Calculated properties

Task: estimate the DFT-PBEsol result for the (10-10) surface plane of CuO in P63mc (10.6 Å film).
Answer: average nearest-neighbor distance 1.879 Å, film thickness measured between the outermost atomic centers 8.940 Å and shortest interatomic distance 1.814 Å

Task: estimate the DFT-PBEsol result for the (010) surface of PtPdGe2 in Pmn21 (11.4 Å film).
Answer: average nearest-neighbor distance 2.488 Å, film thickness measured between the outermost atomic centers 10.53 Å and shortest interatomic distance 2.459 Å

Q: What does DFT-PBE give for the (010) surface plane of Al6As5P in Cm (12.1 Å film)?
A: The average nearest-neighbor distance is 2.429 Å, the film thickness measured between the outermost atomic centers is 10.55 Å and the shortest interatomic distance is 2.364 Å.

Q: What does DFT-PBEsol give for the (10-10) surface plane of hexagonal Na3Sb in P63/mmc (9.2 Å film)?
A: The average nearest-neighbor distance is 2.957 Å, the film thickness measured between the outermost atomic centers is 7.548 Å and the shortest interatomic distance is 2.862 Å.

Q: What does DFT-PBEsol give for the (001) surface plane of InSe in Pnnm (8.3 Å film)?
A: The average nearest-neighbor distance is 2.654 Å, the film thickness measured between the outermost atomic centers is 10.79 Å and the shortest interatomic distance is 2.654 Å.

Q: What does DFT-PBE give for the (110) surface plane of chalcopyrite BeSiN2 (8.6 Å film)?
A: The average nearest-neighbor distance is 1.711 Å, the film thickness measured between the outermost atomic centers is 7.326 Å and the shortest interatomic distance is 1.616 Å.

Task: estimate the DFT-PBE result for a (111) film of Rb2S (about 9 Å thick, with Cs for the outermost Rb).
Answer: average nearest-neighbor distance 3.417 Å, thickness between the outermost atoms 7.247 Å and nearest-neighbour distance from a substitution site to the rest of the slab 3.470 Å

Task: estimate the DFT-PBEsol result for the (11-20) surface plane of CaHgF2I2 in R-3m (7.8 Å film).
Answer: average nearest-neighbor distance 2.402 Å, film thickness measured between the outermost atomic centers 7.636 Å and shortest interatomic distance 2.140 Å